{"formula": "antipolar Pbca phase of HfO2 with Sc substituted on 6.25% of the cation sites and 1.56% of the O sites vacant for charge compensation", "case": "epitaxially strained to the (001) plane of the polar phase at +2% biaxial strain, in its own lowest-energy orientation, single Hf30Sc2O63 SQS", "xc": "r²SCAN+rVV10", "average effective coordination number of Sc": 6.3, "average bond length of Sc [Å]": 2.156, "average effective coordination number of Hf": 6.7, "average bond length of Hf [Å]": 2.143, "average effective coordination number of O": 3.4, "average bond length of O [Å]": 2.142}